## Hf3GeO8 (space group C2/m)
PET-MAD-S 1.6 (machine-learned potential) results
volume: 12 Å³/atom

## Bi2BaO4 (space group C2/m, monoclinic)
MACE-MPA-0+D3(BJ) (machine-learned potential) results
volume: 20 Å³/atom

## MoW3S5Se3 (space group P3m1, trigonal)
HSE06+D3(BJ) results
volume: 18 Å³/atom

## In3MgBa2 (space group Cm, monoclinic), (001) biaxial strain, ε = +0.75%
r2SCAN results
volume: 33 Å³/atom

## NiRuV (space group P-6m2, hexagonal)
vdW-DF results
volume: 13 Å³/atom

## ordered Ga0.5Al0.5P (space group R3m, rhombohedral)
LDA results
volume: 20 Å³/atom

## InAlCu4Sc6 (space group I4/mmm, tetragonal)
PBEsol results
volume: 18 Å³/atom

## PdNi2Ge (space group P4/mmm, tetragonal)
rVV10 results
volume: 13 Å³/atom